Calculated properties

At the PBEsol level, rhombohedral Zn₃Cd₂STe₄ (space group R3m) (remark: without LO-TO splitting) shows an ω_max(Γ) of 303 cm⁻¹.

At the optPBE-vdW level, a substitutional manganese impurity at the aluminum site (Mn_Al) (next to 1 C and 3 N) in rhombohedral Al₈C₃N₄ (space group R-3m) (1 in every 24 substituted) (remark: doubtful) shows a total spin magnetic moment of the cell of 3.601 μB.

At the PET-OMat-S (machine-learned potential) level, the (100) surface of Pb3SnSe4 (space group I4/mmm) (12.1 Å film) shows a specific surface energy of 0.11 J m-2.

At the LDA level, GeSi7 (space group R3m) shows a computed widest gap in the density of states around EF of 0.521 eV and a computed electronic gap between occupied and empty levels of 0.521 eV.

At the PBEsol level, Ag6Al (space group C2/m) shows a heat of formation of -0.06 eV per atom.

At the SCAN+rVV10 level, the (110) surface of KTaN2 (space group I-42d) (6.1 Å film) (remark: doubtful: it includes the strain energy of another functional's geometry) shows a specific surface energy of 1.93 J m-2.

At the r2SCAN+D3(BJ) level, a freestanding sheet of monoclinic ordered Mg₀.₅Cd₀.₅I₂ (space group P2/m) (2 monolayers) shows a VBM depth below vacuum of 6.61 eV.

At the HSE06 level, tetragonal Ir₂ZrCa (space group P4/mmm) shows an electronic density of states near the Fermi level (within about 0.4 eV) of 0.287 states/eV per atom.